β-Ga₂O₃ in C2/m, Sn–Zn complex (Sn_Ga–Zn_Ga), charge +1, spin 1/2, on the Ga site with 4 O at a mean 1.84 Å and the Ga site with 6 O at a mean 2.00 Å, about Cs symmetry, nucleus: O with 2 Ga at 1.80 to 1.88 Å and 1 Zn at 1.87 Å, 2.99 Å from the atom with the most spin, mean of 2 alike by DD-PBE0 on HSE06 geometries => ¹⁷O hyperfine coupling (A_xx + A_yy + A_zz)/3 -2.30 MHz, ¹⁷O anisotropic HFCC A_aniso (A∥ = A_iso + 2A_aniso) -3.44 MHz, ¹⁷O nuclear quadrupole coupling e²Qq/h 6.19 MHz, atomic spin population (Voronoi partitioning) 0.017 electrons
α-Al₂O₃, Os substitutional on Al (Os_Al), charge +1, spin 1, about C1 symmetry, nucleus: O with 3 Al at 1.87 to 2.04 Å and 1 Os at 1.94 Å, 1.94 Å from the atom with the most spin by HSE06 (remark: not fully relaxed) => ¹⁷O hyperfine coupling (A_xx + A_yy + A_zz)/3 -3.65 MHz, ¹⁷O anisotropic HFCC A_aniso (A∥ = A_iso + 2A_aniso) 5.78 MHz, atomic spin population (Voronoi partitioning) 0.139 electrons, local s-channel spin population (PAW-sphere projection) 0.001 electrons, local p-channel spin population (PAW-sphere projection) 0.083 electrons
monoclinic HfO₂, N–Cu complex (N_O–Cuᵢ), charge -1, spin 1/2, on the O site with 4 Hf at a mean 2.20 Å, about C1 symmetry, nucleus: O with 4 Hf at 2.11 to 2.29 Å, 2.87 Å from the atom with the most spin by PBEsol on HSE06 geometries (remark: this charge is never the stable one) => ¹⁷O hyperfine coupling (A_xx + A_yy + A_zz)/3 -10.1 MHz, ¹⁷O anisotropic HFCC A_aniso (A∥ = A_iso + 2A_aniso) -7.18 MHz, ¹⁷O nuclear quadrupole coupling e²Qq/h -0.40 MHz, atomic spin population (Voronoi partitioning) 0.063 electrons
rutile GeO2 in P42/mnm, Tc on Ge's site, charge +2, spin 1/2, about D2h symmetry, nucleus: O with 3 Ge at 1.89 to 1.90 Å, 3.44 Å from the atom with the most spin, mean of 4 alike by PBEsol on HSE06 geometries => ¹⁷O hyperfine coupling (A_xx + A_yy + A_zz)/3 -6.29 MHz, ¹⁷O anisotropic HFCC A_aniso (A∥ = A_iso + 2A_aniso) -2.41 MHz, ¹⁷O nuclear quadrupole coupling e²Qq/h 8.03 MHz, atomic spin population (Voronoi partitioning) 0.013 electrons